Computed values

aqueous conversion of [Sn(NH3)2(OH)(H2O)]⁺ (distorted seesaw, singlet) to [Sn(NH3)2(OH)]⁺ (trigonal pyramidal, singlet), balanced by liquid water by PBE0-D3(BJ)/SMD//B3LYP-D4 with no outer waters (remark: not checked against measurements) -> standard Gibbs energy change at 25 °C -8.6 kJ/mol
Al3Ti [I4/mmm, #139], decohesion between adjacent (001) planes, D022 structure, cut between atomic planes 2.14 Å apart, with Al outermost on one side and Ti and Al on the other by r²SCAN (remark: r2SCAN probably overstates the clean faces' magnetism) -> largest atomic magnetic moment (at a rigid opening of 1.9 Å) 0.52 μB, largest atomic magnetic moment (at a rigid opening of 2.6 Å) 0.82 μB, largest atomic magnetic moment (at a rigid opening of 3.6 Å) 0.88 μB, largest atomic magnetic moment (rigidly separated, far apart) 0.89 μB
surface-mediated loss of the CH3C(O)CC(CH3)O ligand, Rh(CH3C(O)CC(CH3)O)* → Rh* + CH3C(O)CC(CH3)O*, on Al/Rh-terminated RhAl(110) by r²SCAN+rVV10//rev-vdW-DF2 (remark: the same calculation in rev-vdW-DF2 missed its lab check) -> activation barrier from the adsorbed reactant 0.21 eV
Q³ α-cristobalite SiO2(101) surface (4.9 SiOH nm⁻²), band of the rock of SiH3 bonded to O (2 modes per cell) at the reacting site before the step O-SiH3* + H2O → O-SiH2(OH)* + H2 (earlier: SiH3(NiPr2) binds at O-H and loses NiPr2 as HNiPr2), 1.6 nm² cell by rev-vdW-DF2 (remark: not checked against measurements) -> infrared intensity (per cell, field normal to the surface) 5.6 km/mol
reaction Cu(hfac)(vtms)* → Cu(hfac)* + vtms* on Al-terminated θ-CuAl2(001) precovered with 15.9 Al per nm², 1.83 nm² cell, hfac: hexafluoroacetylacetonate, vtms: vinyltrimethylsilane, SiC5H12 by rev-vdW-DF2 (remark: this method missed its lab check on clean surfaces' barriers; the surface itself rearranges; only an estimate, as no saddle converged; the clean surface's value is doubtful; further bonds break past the saddle; it binds differently on the clean surface) -> energy of the transition state less that on the clean surface, both relative to the gas -0.26 eV
interstitial F in a non-crystalline In-Ga-Zn mixed oxide (In:Ga:Zn = 1:3:2 by moles of metal), mean over sites, Fermi level at the conduction band minimum, against ½F2 by HSE06 (remark: a learned potential made the glass; not checked against measurements) -> formation energy (charge -1) -3.41 eV
h-BN [P63/mmc, #194], H interstitial complexed with a H interstitial, at the measured lattice, charge +1, spin 1/2, about Cs symmetry, nucleus: H with 1 N at 1.03 Å, part of the defect, 3.1 Å from the atom with the most spin by HSE06 (remark: this charge is never the stable one) -> principal ¹H hyperfine value (smallest in size) 18.5 MHz, principal ¹H hyperfine value (middle in size) 21.3 MHz, principal ¹H hyperfine value (largest in size) 25.6 MHz
the gas-phase reaction SiH3(NHEt) → SiH3(NH2) + C2H4 by r²SCAN-D4//PBE0-D3(BJ) (remark: not checked against measurements) -> reaction enthalpy at 298 K 70.8 kJ/mol
H2S adsorbed on GaN(0001), with H on three in four of the top Ga atoms, coverage 0.95 per nm², intact by r²SCAN+rVV10 (remark: not checked against measurements; the slab has an unscreened polarization field) -> adsorption energy (negative if bound) -1.27 eV
the aqueous cleavage of the Ge-H bond of GeH(SiH3)(OH)-H (a cluster model of SiGe) by water, 3 further explicit waters, in pure water, direct path with no adduct by LC-ωPBE-D3(BJ)/SMD//B3LYP-D4 (remark: this method missed its lab check) -> Gibbs energy of the reactant complex relative to the separated reactants (25 °C) 16.6 kJ/mol, Gibbs energy of the transition state relative to the separated reactants (Ge-O forms, Ge-H breaks and 3 H transfers, 25 °C) 162.6 kJ/mol, Gibbs energy of the product complex relative to the separated reactants (25 °C) -1.2 kJ/mol
reaction Zn(C2H5)(dmap)* → Zn(dmap)* + C2H5* on Ni(111), dmap: 1-dimethylamino-2-propoxide by r²SCAN+rVV10//rev-vdW-DF2 (remark: the same calculation in rev-vdW-DF2 missed its lab check) -> activation barrier from the adsorbed reactant 0.19 eV, energy of the transition state relative to the gas-phase reactant -2.64 eV
TaN [P-6m2, #187], bound C–vacancy pair, with the vacancy on the N site, by PBEsol on rescaled r²SCAN geometries (remark: not checked against measurements) -> log10 of the vacancies per host atom needed to trap half of the C (100 °C) -123.0, log10 of the vacancies per host atom needed to trap half of the C (400 °C) -67.9, log10 of the vacancies per host atom needed to trap half of the C (800 °C) -42.3